DFT results

Formula, Space group, Case, Method, mh* (harmonic average over directions) [m_0]
AsSe2, C2, "sheet, 2 layers", rVV10, 0.314
IrAsTe, Pca21, -, TASK, 0.323